DFT results

* Ru3La6I2 (P-3m1): r2SCAN+rVV10 crystal density 6.83 g/cm³, formation energy with respect to competing phases 13 meV per atom, cohesive energy (E_coh) 5.09 eV atom⁻¹, DOS(EF) 0.55 per eV per atom
* LiFe5O8 (P4332): r2SCAN+U (remark: the magnetic order is undecided) largest site-resolved magnetic moment 3.92 μB, saturation magnetisation μ_0M_s 0.40 T, energy by which FM order is favored over the best competing order -265 meV per magnetic atom [measured: saturation magnetisation 0.39 T (saturation)]
* PdICl (R-3): HSE06 hybrid DFT theoretical E_gap 1.70 eV
* sodium aluminum hydroxycarbonate (Imma): HSE06 hybrid DFT theoretical minimum vertical gap between the valence and conduction bands 7.15 eV, crystal density 2.43 g/cm³, formation energy with respect to competing phases -15 meV per atom [measured: density 2.436 g/cm³ (dawsonite, single crystal, measured density)]